Calculations on an O vacancy with added 2 F near the interface of amorphous HfO2 on amorphous InGa3Zn2O8 (5.8 Å into the amorphous HfO2 from interface 1) with HSE06 hybrid DFT (remark: one site in one model; shallow levels aren't counted) yield a lowest-formation-energy charge state across the whole amorphous InGa3Zn2O8 band gap of 0.00 e.

Calculations on Al on Ga's site with added H near the interface of amorphous Al2O3 on amorphous InGa3Zn2O8 (0.3 Å into the amorphous InGa3Zn2O8 from interface 1) with r2SCAN meta-GGA (remark: one site in one model; shallow levels aren't counted) yield a lowest-formation-energy charge state across the whole amorphous InGa3Zn2O8 band gap of 1 e.